DFT-r2SCAN predicts that Rb3Pd2Au5 in Cmmm has a net magnetic moment of 0.00 μB/atom.